Simulation summary

r2SCAN+U predicts that NiO$_{8}$Os$_{2}$Tl [P$\bar{3}$] has a DOS(E$_{F}$) (with SOC) of 0.56 per eV per atom.
r2SCAN gives Ni$_{4}$Pd$_{3}$Pt$_{2}$ [C2/m] a DOS(E$_{F}$) (with SOC) of 0.89 per eV per atom.
r2SCAN predicts that AuTiZr$_{2}$ [Ama2] has a DOS(E$_{F}$) (with SOC) of 0.89 per eV per atom.
r2SCAN predicts that Ba3Sn5 [Fdd2] has a DOS(E$_{F}$) (with SOC) of 0.30 per eV per atom.
r2SCAN predicts that AuGa$_{3}$Zr$_{2}$ [Fmmm] has a DOS(E$_{F}$) (with SOC) of 0.35 per eV per atom.
r2SCAN+rVV10 gives GeSb$_{4}$Th$_{5}$ [I4/m] a DOS(E$_{F}$) (with SOC) of 0.66 per eV per atom.
r2SCAN gives TaNb4Se2S2 [C2/m] a DOS(E$_{F}$) (with SOC) of 0.45 per eV per atom.
r2SCAN gives FeMnTaTi [F$\bar{4}$3m] a DOS(E$_{F}$) (with SOC) of 0.20 per eV per atom and a cohesive energy including spin-orbit coupling of 5.16 eV per atom.
r2SCAN predicts that Ca$_{2}$Ni$_{4}$Sn$_{3}$Zn [P$\bar{4}$m2] has a DOS(E$_{F}$) (with SOC) of 0.59 per eV per atom.
r2SCAN predicts that Ca$_{2}$MnPt$_{4}$Si$_{3}$ [P$\bar{4}$m2] has a DOS(E$_{F}$) (with SOC) of 0.40 per eV per atom and a cohesive energy including spin-orbit coupling of 5.16 eV per atom.
r2SCAN predicts that Al$_{2}$O$_{9}$Sr$_{4}$Tl [I4/mmm] has a DOS(E$_{F}$) (with SOC) of 0.23 per eV per atom.
r2SCAN gives AlHfSc$_{2}$ [P4/mmm] a DOS(E$_{F}$) (with SOC) of 0.85 per eV per atom and a cohesive energy including spin-orbit coupling of 4.63 eV per atom.
r2SCAN gives Sc4GeTe2Se [P2/m] a DOS(E$_{F}$) (with SOC) of 0.44 per eV per atom.
r2SCAN gives GaRhTa [P$\bar{6}$2m] a DOS(E$_{F}$) (with SOC) of 0.49 per eV per atom.
r2SCAN+rVV10 gives BiSb$_{2}$Y$_{3}$ [P$\bar{3}$m1] a DOS(E$_{F}$) (with SOC) of 0.13 per eV per atom.
r2SCAN predicts that RhSb$_{4}$SnZr$_{10}$ [I422] has a DOS(E$_{F}$) (with SOC) of 0.71 per eV per atom.
r2SCAN gives ScTaAg [P4/nmm] a DOS(E$_{F}$) (with SOC) of 0.58 per eV per atom.
r2SCAN gives CaMgAu2Ga2 [P-3m1] a DOS(E$_{F}$) (with SOC) of 0.35 per eV per atom.
r2SCAN gives ScHfIr2 [P4/mmm] a DOS(E$_{F}$) (with SOC) of 0.42 per eV per atom and a cohesive energy including spin-orbit coupling of 6.75 eV per atom.
r2SCAN predicts that MgTi2W [P4/mmm] has a DOS(E$_{F}$) (with SOC) of 0.90 per eV per atom and a cohesive energy including spin-orbit coupling of 4.58 eV per atom.
r2SCAN+rVV10 predicts that La$_{5}$SbTe$_{5}$ [C2/m] has a DOS(E$_{F}$) (with SOC) of 0.37 per eV per atom.
r2SCAN gives As$_{2}$FeIrMg$_{2}$ [P$\bar{1}$] a DOS(E$_{F}$) (with SOC) of 0.43 per eV per atom.
r2SCAN predicts that Ag$_{7}$Al$_{2}$Au$_{2}$ [C2/m] has a DOS(E$_{F}$) (with SOC) of 0.26 per eV per atom.
r2SCAN gives PtRu$_{2}$ [P$\bar{3}$m1] a DOS(E$_{F}$) (with SOC) of 0.97 per eV per atom and a cohesive energy including spin-orbit coupling of 5.76 eV per atom.
r2SCAN predicts that Hf6Rh7Ga16 [Fm-3m] has a DOS(E$_{F}$) (with SOC) of 0.46 per eV per atom.
r2SCAN gives PtSr$_{4}$Zn$_{3}$ [Pmm2] a DOS(E$_{F}$) (with SOC) of 0.65 per eV per atom.
r2SCAN predicts that Cu$_{3}$Pd$_{4}$Sb [Pmma] has a DOS(E$_{F}$) (with SOC) of 0.33 per eV per atom.
r2SCAN+rVV10 gives AuInTe4 [C2/m] a DOS(E$_{F}$) (with SOC) of 0.38 per eV per atom.
r2SCAN predicts that La3Ni2Ir7 [R-3m] has a DOS(E$_{F}$) (with SOC) of 0.89 per eV per atom and a cohesive energy including spin-orbit coupling of 6.07 eV per atom.
r2SCAN gives HfTi$_{8}$ [I4/mmm] a DOS(E$_{F}$) (with SOC) of 1.53 per eV per atom and a cohesive energy including spin-orbit coupling of 4.70 eV per atom.
r2SCAN gives Ga$_{4}$Gd$_{2}$InPt$_{3}$ [Cmc2$_{1}$] a DOS(E$_{F}$) (with SOC) of 0.42 per eV per atom.
r2SCAN gives Au4Zn2In [Cmcm] a DOS(E$_{F}$) (with SOC) of 0.26 per eV per atom.